First-principles data

We ran r2SCAN+rVV10 on Th2BCl2 (R-3m, no. 166) and found that its volumetric mass density is 7.02 g/cm3, its energy above the lowest-energy combination of other phases is -39 meV/atom, its cohesive energy Ec is 5.84 eV/atom and its electronic density of states at the Fermi level N(EF) is 0.36 per eV per atom.

We ran r²SCAN on the Ca-Y-Ni-Ir compound Ca2Y3Ni10Ir2 (Imm2, no. 44) and found that its volumetric mass density is 8.08 g/cm3, its energy above the lowest-energy combination of other phases is 61 meV/atom, its cohesive energy Ec is 4.86 eV/atom and its electronic density of states at the Fermi level N(EF) is 0.76 per eV per atom.

We ran r²SCAN on Zr3Sb (zirconium antimonide) (I-4, no. 82) and found that its volumetric mass density is 7.08 g/cm3, its energy above the lowest-energy combination of other phases is -18 meV/atom, its cohesive energy Ec is 5.48 eV/atom and its electronic density of states at the Fermi level N(EF) is 0.60 per eV per atom.

We ran r²SCAN on Ti3(CN2)N3 (Pmmm, no. 47) and found that its volumetric mass density is 3.61 g/cm3, its cohesive energy Ec is 6.25 eV/atom and its electronic density of states at the Fermi level N(EF) is 0.112 per eV per atom.

We ran HSE06+D3 on Ti13P2S27 (P3, no. 143) and found that its volumetric mass density is 3.44 g/cm3 and its energy above the lowest-energy combination of other phases is 57 meV/atom.

When W3Te2Se4 (Cmcm) is calculated with r²SCAN, the volumetric mass density is 8.73 g/cm3, the energy above the lowest-energy combination of other phases is 21 meV/atom and the cohesive energy Ec is 4.71 eV/atom.

When the Cs-Nb-Sn compound CsNb3Sn5 (P6/mmm, no. 191) is calculated with r²SCAN, the volumetric mass density is 5.98 g/cm3, the energy above the lowest-energy combination of other phases is 124 meV/atom, the cohesive energy Ec is 4.13 eV/atom and the electronic density of states at the Fermi level N(EF) is 0.59 per eV per atom.

We ran r²SCAN on Ca3RuO6 (calcium ruthenium oxide) (R-3, no. 148) and found that its volumetric mass density is 3.86 g/cm3, its energy above the lowest-energy combination of other phases is 10 meV/atom, its cohesive energy Ec is 5.37 eV/atom and its electronic density of states at the Fermi level N(EF) is 0.48 per eV per atom.

We ran r²SCAN on Ta4Au2C3 (P-3m1) and found that its volumetric mass density is 15.76 g/cm3, its energy above the lowest-energy combination of other phases is 1 meV/atom, its cohesive energy Ec is 7.39 eV/atom and its electronic density of states at the Fermi level N(EF) is 0.24 per eV per atom.

When the Nb-In compound Nb5In (P4/mmm, no. 123) is calculated with r²SCAN, the volumetric mass density is 8.62 g/cm3, the energy above the lowest-energy combination of other phases is 15 meV/atom, the cohesive energy Ec is 5.78 eV/atom and the electronic density of states at the Fermi level N(EF) is 0.74 per eV per atom.

We ran r²SCAN on Sc5Hf2B13 (scandium hafnium boride) (Pm, no. 6) and found that its volumetric mass density is 5.68 g/cm3, its energy above the lowest-energy combination of other phases is 118 meV/atom, its cohesive energy Ec is 6.49 eV/atom and its electronic density of states at the Fermi level N(EF) is 0.34 per eV per atom.

When TaPt3 (Pm-3m) is calculated with r²SCAN, the volumetric mass density is 20.32 g/cm3, the energy above the lowest-energy combination of other phases is 200 meV/atom, the cohesive energy Ec is 6.82 eV/atom and the electronic density of states at the Fermi level N(EF) is 1.31 per eV per atom.

When Ba3Sc2O5Cl2 (I4/mmm, no. 139) is calculated with r²SCAN, the volumetric mass density is 4.96 g/cm3, the energy above the lowest-energy combination of other phases is -16 meV/atom and the cohesive energy Ec is 5.95 eV/atom.

When NaNb4In (P4/nmm) is calculated with r2SCAN+rVV10, the volumetric mass density is 6.80 g/cm3, the energy above the lowest-energy combination of other phases is 64 meV/atom, the cohesive energy Ec is 5.16 eV/atom and the electronic density of states at the Fermi level N(EF) is 0.80 per eV per atom.

We ran r²SCAN on ordered Hf0.5Zr0.5OS (P21, no. 4) and found that its volumetric mass density is 6.55 g/cm3, its energy above the lowest-energy combination of other phases is 0 meV/atom and its cohesive energy Ec is 6.74 eV/atom.

We ran r²SCAN on CuTiRuO6 (Pc) and found that its volumetric mass density is 5.62 g/cm3, its energy above the lowest-energy combination of other phases is 36 meV/atom and its cohesive energy Ec is 5.21 eV/atom.

When Ba2PdH4 (I4/mmm) is calculated with r2SCAN+rVV10, the volumetric mass density is 5.26 g/cm3, the energy above the lowest-energy combination of other phases is 20 meV/atom and the cohesive energy Ec is 3.23 eV/atom.

We ran r2SCAN+U on SmAg7Mn7InF48 (P1, no. 1) and found that its volumetric mass density is 4.55 g/cm3 and its energy above the lowest-energy combination of other phases is 27 meV/atom.

We ran r2SCAN+rVV10 on SrSn2Se5 (strontium tin selenide) (Cmcm, no. 63) and found that its volumetric mass density is 5.69 g/cm3, its energy above the lowest-energy combination of other phases is 72 meV/atom and its cohesive energy Ec is 3.66 eV/atom.

We ran r²SCAN on Zr5CTe3 (C2/m, no. 12) (non-spin-polarized) and found that its volumetric mass density is 5.84 g/cm3, its cohesive energy Ec is 5.59 eV/atom and its electronic density of states at the Fermi level N(EF) is 0.61 per eV per atom.

When ZrFeP (zirconium iron phosphide) (P-62m, no. 189) (non-spin-polarized) is calculated with r²SCAN, the volumetric mass density is 7.11 g/cm3, the cohesive energy Ec is 5.47 eV/atom and the electronic density of states at the Fermi level N(EF) is 0.785 per eV per atom.

When Ni5O8 (nickel oxide) (P3121, no. 152) is calculated with r2SCAN+U, the volumetric mass density is 5.68 g/cm3 and the energy above the lowest-energy combination of other phases is 95 meV/atom.

When ordered ScHf0.75Zr0.25Fe4 (R3m, no. 160) is calculated with r²SCAN, the volumetric mass density is 8.08 g/cm3, the energy above the lowest-energy combination of other phases is 1 meV/atom, the cohesive energy Ec is 5.03 eV/atom and the electronic density of states at the Fermi level N(EF) is 0.35 per eV per atom.

When Mg3Ni20Si6 (magnesium nickel silicide) (Fm-3m, no. 225) is calculated with r²SCAN, the volumetric mass density is 6.84 g/cm3, the energy above the lowest-energy combination of other phases is 101 meV/atom, the cohesive energy Ec is 4.67 eV/atom and the electronic density of states at the Fermi level N(EF) is 0.63 per eV per atom.